Simulation summary

r²SCAN predicts that PtCa2Si2 (C2/m) has a bulk elastic modulus of 75 GPa. r²SCAN predicts that La2Ga4O9 (Pbam) has a bulk elastic modulus of 119 GPa.